DFT results

Formula	Space group	Case	Functional	Remark	Result	lab value
CsGdSeS	P2/m	-	DFT-HSE06	-	bulk elastic modulus 38 GPa	-
CoPd3Ge2Si2	P4mm	-	DFT-PBEsol	doubtful: the average over energy may be far from the value at the Fermi level itself, and can even change the other way	electronic density of states near the Fermi level (within about 0.2 eV) 0.263 states/eV per atom	-
Pb7S3SeTe3	R3m	-3% (10-10) biaxial strain	DFT-r2SCAN	-	theoretical band gap Eg 0.22 eV	-
Co2Fe2PtNi3	I4mm	-	WC	-	electronic density of states near the Fermi level (within about 0.2 eV) 0.861 states/eV per atom; DOS spin polarization near EF -68.67 %; largest on-site spin moment 2.725 μ_B	-
In2Al3As4Sb	Imm2	on the lattice of Ga2Al3As4Sb	LAK	-	electron effective mass 0.28 mₑ	-
ytterbium dibromide	Pnnm	-	DFT-r2SCAN	4f levels left out	theoretical smallest direct gap 5.397 eV	-
MoRh6Ga	P4/mmm	-	BEEF-vdW	-	electronic density of states near the Fermi level (within about 0.2 eV) 0.669 states/eV per atom	-
Ti3VS6Se2	P3m1	on the lattice of W3VS6Se2	rVV10	-	magnetic moment 0.07 μB/atom	-
Mn3Ge	Pm-3m	applied [001]–[110] shear of +4.5%	DFT-PBEsol	-	magnetic moment 1.25 μB/atom	unstrained Mn3Ge (D0_22, I4/mmm): saturation moment per atom 0.23 μB (298 K, composition Mn3.4Ge)
zirconium monotelluride	P6_3/mmc	fixed TiTe cell	LDA+SOC	-	electronic density of states near the Fermi level (within about 0.2 eV) 0.479 states/eV per atom	-
CaPd2SiP	I4mm	-	DFT-r2SCAN	-	electronic density of states near the Fermi level (within about 0.2 eV) 0.414 states/eV per atom	-
RaAgSF	P4/nmm	-	rSCAN	-	formation energy per atom -2.19 eV atom⁻¹	-
HfTaV2O6	R3	fixed TiTaV2O6 cell	BEEF-vdW	-	electronic density of states near the Fermi level (within about 0.2 eV) 0.377 states/eV per atom; DOS spin polarization near EF -5.14 %; largest on-site spin moment 2.255 μ_B	-
InGa2AlAs4	Pm	-	DFT-r2SCAN	-	cell volume per atom 24.2 Å³ per atom	-
Nb4GaC2P	P-6m2	-	DFT-r2SCAN	-	electronic density of states near the Fermi level (within about 0.2 eV) 0.357 states/eV per atom	-
Cs3LuF6	Fm-3m	on the lattice of Cs3ScF6	DFT-HSE06	-	mean distance to the closest neighbouring atom 2.447 angstrom; average distance from the Lu site to its 6 nearest neighbors 2.121 angstrom	-
CsCl3	R-3m	-	DFT-HSE06	-	theoretical band gap Eg 4.12 eV	-
AuPAs	P2_13	-	PET-OMAD-S (machine-learned potential)	-	cell volume per atom 18.5 Å³ per atom	-
CaZnO2	Pmmn	-	PET-OMAD-S (machine-learned potential)	-	cell volume per atom 11.5 Å³ per atom	-
Sr2ZrTaO6	Fm-3m	fixed Ba2ZrTaO6 cell	DFT-PBEsol	-	bulk elastic modulus 151 GPa	-
V3Cr4	R-3	under 7.5 GPa pressure	DFT-PBEsol	-	cell volume per atom 11.4 Å³ per atom	-
RhGe4	P3_121	-	DFT-HSE06	-	formation energy per atom -0.24 eV atom⁻¹	-
Si2H2Cl4	P2_1/c	under 6 GPa pressure	rVV10	-	lowest zone-center optical phonon frequency (negative if imaginary) 61.51 cm-1	-
Hg7S5SeTe	R3m	-	PET-OMat-S (machine-learned potential)	-	isotropic shear modulus μ (Hill approximation) 14.50 GPa; polycrystalline Young's modulus (Hill) 39.18 GPa; elastic stiffness constant C11 62.55 GPa; elastic stiffness constant C12 35.67 GPa; elastic stiffness constant C13 30.55 GPa; elastic stiffness constant C33 77.47 GPa	-
Ge3NbO8	Cmmm	fixed Hf3NbO8 cell	DFT-PBEsol	-	theoretical band gap Eg 0.00 eV	-
HIrS2	Pmn2_1	-	GW (G0W0 from r²SCAN)	-	theoretical band gap Eg 1.56 eV	-
Cr6FeCoB4	Amm2	-	DFT-r2SCAN	-	theoretical band gap Eg 0.00 eV	-
Sc3Ni2Ag	P4/mmm	+2.4% biaxial strain in the (100) plane, other dimensions held	DFT-r2SCAN	-	electronic density of states near the Fermi level (within about 0.2 eV) 0.712 states/eV per atom; strain energy 12.55 meV atom⁻¹; avg. in-plane stress (+ = tension) 4.911 GPa	-
Cu3IrAl8	Pm-3m	-	DFT-r2SCAN	-	Hill-averaged Poisson ratio 0.297; polycrystalline longitudinal sound velocity 5.970 km/s; transverse acoustic velocity vT in polycrystalline form 3.205 km/s; elastic-constant Debye temperature TD 422.2 K	-
Mg3Zn2Se2Te3	Imm2	-	DFT-r2SCAN	-	cell volume per atom 28.8 Å³ per atom	-
Rb2K2HgP2	R-3m	-	PBEsol+D3	-	formation energy per atom -0.41 eV atom⁻¹	-
HfO2	Pbcn	+1.5% uniaxial strain along [001]	DFT (LDA)	-	theoretical band gap Eg 4.46 eV	HfO2 (phase not stated): band gap 6.0 eV (gate dielectric)